Compound  Case  Method  Remark  Back-bond scission count per cell
F/Au(111) with 13.7 F atoms nm⁻² adsorbed on the originally clean surface  surface unit cell of 0.87 nm²  r²SCAN+rVV10  a rebuilt layer, which a real surface needn't reach  19